{"compound": "rubidium copper tantalum telluride RbCu2TaTe4", "space_group": "#40", "method": "AMSET without the carriers' screening of phonons (r2SCAN's bands fitted to HSE06's, with spin-orbit coupling)", "μh (AMSET, 600 K) [cm²/Vs]": 8, "AMSET-calculated p-type power factor maximized over carrier concentration at 600 K [μW/(cm K²)]": 5.5, "thermoelectric power from AMSET for 10¹⁹ holes/cm³ at 600 K [μV K⁻¹]": 421, "peak p-type ZT at 600 K with an assumed lattice thermal conductivity": 0.28, "AMSET hole mobility along the second-best axis at 600 K [cm²/Vs]": 7, "hole POP scattering rate at 600 K (undoped crystal) [per ps]": 235.6}